DFT results

Within rev-vdW-DF2, Al(C2H5)3 adsorbed on Al-terminated θ-CuAl2(001) precovered with 1.1 dmap per nm² (1.83 nm² cell, dmap: 1-dimethylamino-2-propoxide) (remark: this method missed its lab check on clean surfaces; it may split as it lands; the clean surface's cell may differ in width) is found to have a change in adsorbate binding energy from the clean surface (positive = weakened, negative = strengthened) of -0.08 eV.